* otherwise H-passivated Si(110) surface, reaction SiH2CH3* + H* → SiH2* + CH4(g) (elimination from an adsorbed fragment; the group's CH3 leaves with the other site's H) at two bonded surface atoms (Si-SiH2CH3 and Si-H), 1.25 nm² cell: r2SCAN+rVV10 (remark: not checked against measurements; the path's product lies well above the lowest) back-reaction barrier from the surface-bound products 0.67 eV
* single Cu adatom on one layer of pseudomorphic Pt on W(110): transition-state theory on PBEsol with r2SCAN+rVV10's prefactor (remark: not checked against measurements; the added element's arrangement is assumed) surface-diffusion hop rate per path, lowest-barrier direction, 25 °C 5.3e+06 s⁻¹, surface-diffusion hop rate per path, lowest-barrier direction, 100 °C 6.5e+07 s⁻¹, surface-diffusion hop rate per path, lowest-barrier direction, 250 °C 1.1e+09 s⁻¹, surface-diffusion hop rate per path, lowest-barrier direction, 400 °C 5.6e+09 s⁻¹
* perovskite-phase KTaO3, (001) film at +2% biaxial strain, space group Amm2: r2SCAN+rVV10 (remark: not checked against measurements) CN_eff(Ta) 5.6, max. Ta displacement from ideal site 0.14 Å, max. O displacement from ideal site 0.02 Å
* AlMe2Cl adsorbed on fluorinated rutile GeO2(110), with 5.6 terminal F and 5.6 bridging F per nm², coverage 0.93 per nm², reacted: AlC2H6FCl (with F from the surface, on F), 1 Al-C bond opened and 1 C-C bond formed: RPBE-D3//r2SCAN+rVV10 (remark: not checked against measurements; electrons probably enter the slab's conduction band, so it's sensitive to the cell and method; depends on the slab's thickness; counts from the monomer, though the vapour can be largely dimers; other products may be lower) reaction energy for chemisorption from the gas, with reaction at the surface (negative = exothermic) -2.21 eV
* non-crystalline Y2O3 layer over a non-crystalline SiO2 underlayer, O atom (bonded to 2 Si at 1.63 to 1.71 Å and 1 Y at 2.41 Å; 1.2 Å into the amorphous SiO2 from the interface) in a stack: PBEsol ΔSCF on HSE06 geometries (remark: atoms' shifts narrowly missed their lab check; one small model of the interface; includes this model's interface dipole) O 1s BE shift (reference: mean peak position inside the amorphous Y2O3 film) 2.82 eV, initial-state contribution to the O 1s core-level shift relative to the mean line inside the amorphous Y2O3 1.49 eV, ΔBE(O 1s) from final-state screening (vs. a-Y2O3 interior average) 1.33 eV
* H-transfer step from adsorbed SiH3F to the Ru(0001) surface, SiH3F* → SiH2F* + H*: harmonic transition-state theory on r2SCAN+rVV10//rev-vdW-DF2 (remark: the same calculation in rev-vdW-DF2 missed its lab check on barriers; it probably has a faster way to split; no saddle, as the path falls straight to the products; a reactant or product has no intact minimum; further bonds break past the saddle) log10 of the reverse rate constant in s⁻¹ at 300 °C, per site at unit coverages 12.9
* monoclinic hafnium dioxide, C(O), on the O site with 3 Hf neighbours at a mean 2.08 Å, net spin 0 μB at charge +2 and 1 μB at charge +1, in a metastable form at charge +2: DD-r2SCAN (remark: one charge is never the lowest (negative U); the spin is unsure; a lower electronic state was found; such values missed their lab check) vertical emission energy for radiative capture of an electron by the defect in charge state +2 2.22 eV, vertical electron photoionization energy of the defect in charge state +1 4.79 eV
* gas-phase reaction YCp3(NCMe) → YCp3 + MeCN, NCMe: acetonitrile: a collision-limit estimate on PBE0-D3(BJ) (remark: not checked against measurements) maximum possible log10 k∞ at 200 °C, k∞ in s⁻¹ 10.6, maximum possible log10 k∞ at 300 °C, k∞ in s⁻¹ 11.8, maximum possible log10 k∞ at 400 °C, k∞ in s⁻¹ 12.6
* TiN (100), bare, reaction Ru(chd)(CO)3 → Ru(chd)(CO)2* + CO* (Ru(chd)(CO)3 = tricarbonyl(1,3-cyclohexadiene)ruthenium) at a full inhibitor layer of butanethiol (bound by BuSH → C4H9S* + ½ H2; 5.6 per nm²), 1.78 nm² cell: r2SCAN+rVV10 (remark: not checked against measurements; from a constrained structure, not a true saddle; the reference layer relaxed to a lower form) apparent barrier (transition state vs. separated reactants) 6.42 eV, ΔETS, inhibited minus uninhibited surface, each at its best site 7.34 eV
* Zn2SiO4 with an amorphous structure, reaction Zn-O + H2O → Zn-OH + H-O of one molecule with one Zn-O bond, at one 2.09 Å bond picked for a low product, with the attacked Zn bonded to 4 O, and the leaving O to 1 Si and 2 Zn at angles of 97° and 137° to the bond, before the molecule comes: r2SCAN+rVV10 (remark: a learned potential made the glass) net charge on the attacked Zn by Bader partitioning 1.39 e, net Bader charge on the departing O -1.47 e
* bare Ta(110), ordered monolayer of the thiol C12H26S (R-SH → RS* + ½ H2, R = dodecyl), 5.21 molecules per nm², 2 per cell: optB88-vdW on rev-vdW-DF2 geometries (remark: not checked against measurements; noisy by about 0.05 eV) φ (uncoated substrate) 4.99 eV
* non-crystalline Al2O3 layer over a non-crystalline In3GaZn2O8 underlayer, O atom (bonded to 1 Zn at 1.89 Å and 2 In at 2.02 to 2.03 Å; 7.1 Å into the amorphous In3GaZn2O8 from the interface) in a stack: HSE06 ΔSCF (remark: atoms' shifts narrowly missed their lab check; one small model of the interface) O 1s BE shift (reference: mean peak position inside the amorphous In3GaZn2O8 film) -1.09 eV
* polar orthorhombic (Pca21) HfO2 with Er on 6.25% of the cation sites and compensating vacancies on 1.56% of the O sites, (001) film at 0% biaxial strain, one quasi-random Hf30Er2O63 cell: DFT (LDA) (remark: not checked against measurements) mean static k value at fixed strain 21.1, ε⊥ (static, normal to the film plane, fixed strain) 21.6, ⟨ε∞⟩ 5.09, static dielectric constant along the long a axis at fixed strain 18.8, κ along b (static, fixed strain) 22.8, clamped static relative permittivity along the polar axis c 21.6
* shorted MIM capacitor with a wurtzite Al0.75Sc0.25N(0001) dielectric and W(110) electrodes, 8 cation planes thick, ordered alloy with zigzag chains of the rarer cation, bcc W strained to fit the film, abrupt single-domain model: HSE06 band edges on the r2SCAN+rVV10 line-up (remark: this method missed its lab check; the electrode is strained by up to 6.7%) electron Schottky barrier height with polarization pointing away from the interface 1.73 eV, electron injection barrier at the electrode to which the polarization points 2.63 eV, hole SBH at the interface on the tail side of the polarization vector 3.41 eV, p-type Schottky barrier with polarisation pointing towards the interface 2.51 eV
* Ru(acac)(CO)2 adsorbed on Al-terminated RuAl(100), acac: acetylacetonate: r2SCAN+rVV10//rev-vdW-DF2 (remark: the same calculation in rev-vdW-DF2 missed its lab check) energy of formation from Ru(s), CH4(g), H2O(g) and H2(g) 6.64 eV
* BN (F-43m), vacancy on B's site, charge -3, no free-carrier scattering: PBEsol (partly with r2SCAN force constants) + T-matrix and Boltzmann transport (remark: the same calculation in r2SCAN missed its lab check on dopants that give free carriers; the defect's scattering is probably a little low; a lower structure may have been missed; this charge state may not be the stable one) n_defect for a 10% reduction in κL at room temperature 8.6e+18 cm⁻³, n_defect for a 50% reduction in κL at room temperature 1.2e+20 cm⁻³
* reduced-density amorphous InGaZnO4 (ρ = 5.24 g cm⁻³), Zn atom (bonded to 5 O; 3.76 Å from the defect) at an O vacancy holding one H (charge -1; as H on metal; the missing O was bonded to 1 In, 2 Ga and 1 Zn; nearest metals Zn at 1.6 Å, In at 2.0 Å, Ga at 2.3 Å, In at 3.2 Å and Ga at 3.4 Å): HSE06 on r2SCAN geometries (remark: such values missed their lab check; a learned potential made the glass; it may ionize in a larger cell; metals trap two of the electrons, and in HSE06 such forms are almost never as stable as charge +1) ⁶⁷Zn NQCC (C_Q) -25.0 MHz
* indium gallium oxide (amorphous, 3 In per 1 Ga), O atom (neighbours Ga at 1.83 Å (which has 4 O), In at 2.09 Å (5 O), In at 2.15 Å (5 O); 3.02 Å from the defect) at an O vacancy (charge 0; the missing O was bonded to 3 In and 1 Ga; nearest metals Ga at 1.5 Å, In at 1.8 Å, In at 2.4 Å, In at 3.3 Å and Ga at 3.3 Å), 1 eV broadening, energy scale calibrated to ZnO's measured peak: r2SCAN with a full core hole (remark: such values missed their lab check; a learned potential made the glass) E_onset (O K-edge, σ = 0.25 Mb) 531.43 eV, intensity-weighted mean energy of the O K-edge absorption (528–548 eV) 538.28 eV, energy position of peak 1 of 2 in the O K-edge X-ray absorption near-edge structure 534.2 eV, hν at the 2nd of 2 O K-edge absorption maxima 537.1 eV
* cubic Laves phase CuBe2, (111) top surface, current in that plane and perpendicular to [10-1], single crystal with fully diffuse surfaces: r2SCAN + a Boltzmann size-effect model (remark: not checked against measurements; its bulk resistivity comes from a calculation that missed its lab check) resistivity of a 5 nm wide square wire at 295 K 29.2 μΩ cm, resistivity of a 10 nm wide square wire at 295 K 17.2 μΩ cm, resistivity of a 20 nm wide square wire at 295 K 11.0 μΩ cm
* gallium monoarsenide (F-43m, cubic), ordered C-for-Ga substitution (1 per 8 Ga sites), neutral Ga7CAs8 cell of symmetry F-43m, in tension along [111], other stresses relaxed: DFT-r2SCAN (remark: run without spin, though a magnetic state lies lower at the highest stress) interatomic distance of the most elongated C-As neighbor pair at 0% strain in tension 2.196 Å, interatomic distance of the most elongated C-As neighbor pair at 1% strain in tension 2.224 Å, interatomic distance of the most elongated C-As neighbor pair at 2.5% strain in tension 2.278 Å, interatomic distance of the most elongated C-As neighbor pair at 5% strain in tension 2.436 Å, interatomic distance of the most elongated C-As neighbor pair at 6.2% strain in tension 2.591 Å, interatomic distance of the most elongated C-As neighbor pair at 7.5% strain in tension 2.759 Å
* hafnium(III) nitride (Fm-3m, cubic), Ag(i): RPBE on r2SCAN geometries (remark: not checked against measurements; it pushes an atom of N off its site) solution energy of Ag relative to bulk Ag 10.36 eV
* amorphous In-Ga-Zn oxide (In:Ga:Zn = 5:1:6), O atom (bonded to 2 In and 2 Zn; to 2 In and 1 Zn without the defect; 2.57 Å from the defect) at interstitial H (charge -1; as H on metal; nearest metals In at 1.9 Å, Zn at 1.9 Å, Zn at 3.0 Å, In at 3.1 Å and In at 3.3 Å): LAK on r2SCAN geometries (remark: such values missed their lab check; a learned potential made the glass; usually not the lowest form at this charge) C_Q (e²qQ/h) of ¹⁷O 3.29 MHz
* zinc-blende SiGe, V(Si), an ordered alloy, net spin 2 μB at charge 0 and 3 μB at charge -1, in a metastable form at charge 0: DFT-HSE06 (remark: the spin is unsure) mass-weighted displacement ΔQ between charge states 0 and -1 2.99 amu^½ Å, ΔR_max between charge states 0 and -1 0.14 Å
* gaseous Si(OMe)2(OiPr)⁻, singlet, anion of: isopropoxodimethoxosilicon: ωB97X-D3(BJ) ZPVE 4.970 eV